KRb2Ag3O6 (C2/m) by MACE-MPA-0 (machine-learned potential) -> volume 18.0 Å³ per atom